Calculated properties

* tetragonal intermetallic CaMg₁₂ [No. 139]: r2SCAN mean Bader atomic volume of calcium 17.9 Å^3, mean Bader atomic volume of magnesium 18.2 Å^3
* monoclinic intermetallic ZrTi₃Nb [No. 12]: r2SCAN E_f 0.10 eV/atom
* Y5Si2Se2 [Cmce]: r2SCAN Js 0.10 T, spin polarization ratio at the Fermi level -12 %
* Zr2Pd9Sb [P4/mmm]: r2SCAN size of the Sb NMR quadrupolar coupling CQ 66.2 MHz, highest zero-field quadrupole resonance frequency of the Sb nuclei 19.8 MHz
* tetragonal calcium silver germanide CaAg₆Ge₂ [No. 123]: r2SCAN free-carrier plasma frequency 5.45 eV, RMS Fermi velocity 8.48 ×10⁵ m/s, electrical resistivity times electron MFP 15.0 ×10⁻¹⁶ Ω m², plasma frequency along the direction where it is lowest 5.32 eV, ωp,max 5.70 eV, resistivity × MFP along the best axis 14.0 ×10⁻¹⁶ Ω m²
* tetragonal barium strontium bismuth oxide Ba₂Sr₅Bi₃O₂ [No. 139]: r²SCAN+rVV10 size of the O NMR quadrupolar coupling CQ 0.397 MHz, highest zero-field quadrupole resonance frequency of the O nuclei 0.119 MHz
* Ru2Sb3Te [Pm]: r2SCAN d ln M/d ln V 1.30, bulk modulus 112 GPa
* tetragonal intermetallic TaNi₁₄Cu [No. 123]: r2SCAN net spin moment with SOC 7.12 μB per formula unit
* monoclinic copper chromium oxide CuCrO₃ [No. 12]: HSE06 calculated bandgap 0.14 eV
* Mg6PdSb2 [P-62m]: r2SCAN mean Bader atomic volume of magnesium 7.6 Å^3, mean Bader atomic volume of palladium 51.0 Å^3, mean Bader atomic volume of antimony 50.5 Å^3
* orthorhombic Sc₃AsO₇ [No. 20]: r2SCAN K0 188 GPa
* MnCo5 [Cmmm]: r2SCAN small-sphere absorption in water over the 400–700 nm range 14 μm²/μm³, small-sphere absorption in water over the 700–1350 nm range 4.5 μm²/μm³